Computed values

Formula; Method; Result
substitutional Ga on Si site 9 (3 Ti, 3 Ge and 1 Si neighbors) in the amorphous Ti0.50(Si,Ge)0.50 contact layer on Si0.5Ge0.5 (sample 7); PET-MAD (a learned potential, unrelaxed); energy of segregation from the bulk 0.00497 eV
substitutional Sn on Si site 1 (3 Ti, 2 Ge and 1 Si neighbors) in plane 1 of the amorphous Ti0.62(Si,Ge)0.38/Si0.5Ge0.5 interface (sample 3); HSE06 + spin-orbit coupling; "energy of segregation from the bulk -0.31 eV; ΦBn shift -0.114 eV"
B_Si at the a-Ti0.50Si0.50/Si contact (plane 3, site 1, 4 Si neighbours, sample 15); r²SCAN (our DFT code, unrelaxed); "energy of segregation from the bulk -0.437 eV; ΦBn shift 0.489 eV"
As for Si in plane 1 (site 3, with 4 Ti and 2 Si as neighbours) at a contact of amorphous Ti0.50Si0.50 on Si, sample 14; PET-MAD (a learned potential, unrelaxed); energy of segregation from the bulk -0.408 eV
P in a void of the film (site 3, with 4 Ti and 4 Si as neighbours) at a contact of amorphous Ti0.50Si0.50 on Si, sample 17; HSE06 + spin-orbit coupling; "energy of segregation from the bulk -0.844 eV; ΦBn shift 0.0227 eV"
Sn_Si at the a-Ti0.50Si0.50/Si contact (plane 3, site 1, 4 Si neighbours, sample 11); r²SCAN (VASP, relaxed); "energy of segregation from the bulk 0.0591 eV; ΦBn shift -0.0264 eV; change in volume relative to the undoped structure 7.40 Å3"
substitutional As on Si site 7 (4 Ti, 2 Ge and 2 Si neighbors) in the amorphous Ti0.33(Si,Ge)0.67 contact layer on Si0.5Ge0.5 (sample 4); PET-MAD (a learned potential, unrelaxed); energy of segregation from the bulk -0.479 eV
As dopant occupying Si site 1 in plane 1 of an amorphous Co0.50Si0.50 contact to Si (1 Co and 3 Si nearest neighbors, sample 2); HSE06 + spin-orbit coupling; "energy of segregation from the bulk -0.986 eV; ΦBn shift -0.264 eV"